crystal  symmetry  system  theory  integrated spin density summed over all Cl sites [electrons]  integrated spin density summed over all Ga sites [electrons]  integrated spin density summed over all Li sites [electrons]  integrated spin density summed over all O sites [electrons]
beta-Ga2O3  C2/m  Cl on O's site next to Li on Ga's site, charge 0, spin 1/2, on the Ga site with 4 O at a mean 1.84 Å and the O site with 3 Ga at a mean 1.91 Å, about C1 symmetry  DD-PBE0 on HSE06 geometries  0.01  -0.02  -0.01  1.01